{"compound": "MgCd3Se4", "space_group": "No. 160", "method": "DFT-HSE06", "calculated band gap [eV]": 1.83}
{"compound": "PdCuCo10", "space_group": "No. 187", "system": "1/1 SL", "method": "DFT-r2SCAN", "remark": "doubtful: it includes the strain energy of another functional's geometry", "E_form [eV atom⁻¹]": 0.06}
{"compound": "KRuO3", "space_group": "Pm-3m", "method": "DFT-r2SCAN", "average DOS within approximately ±0.4 eV of the Fermi level [states/eV per atom]": 0.726}
{"compound": "GaInCu2Ag2Sc2", "space_group": "No. 115", "system": "3/3 SL", "method": "DFT-r2SCAN", "volume per atom [A^3/atom]": 16.9}